DFT results

Formula, System, Method, Remark, Result
gaseous TiBr, name: titanium monobromide, ωB97M-V//ωB97X-D3(BJ), -, Ti 4s contribution to the orbital from which the electron is removed in vertical ionisation 71 %; Ti 3d contribution to the orbital from which the electron is removed in vertical ionisation 23 %; hole-orbital weight outside the occupied free-atom shells (vertical ionization) 6 %; root-mean-square (RMS) radius of the orbital from which the electron is removed in vertical ionization 1.8 Å
gaseous TiCl(NH3), name: amminechlorotitanium, ωB97M-V//ωB97X-D3(BJ), a ground state's spin is unsure, Ti 4s contribution to the orbital from which the electron is removed in vertical ionisation 54 %; Ti 3d contribution to the orbital from which the electron is removed in vertical ionisation 41 %; root-mean-square (RMS) radius of the orbital from which the electron is removed in vertical ionization 1.9 Å